Calculated properties

According to r2SCAN+U, the OV (0 1 0) surface (Pmmn) (on: cation) has an adsorption energy ΔE_ads of H bound to a surface metal or metalloid ion of 0.06 eV.